Calculated properties

We ran DFT (r2SCAN) on LaPd6Cu6 (Immm) and found that its bulk modulus is 149 GPa.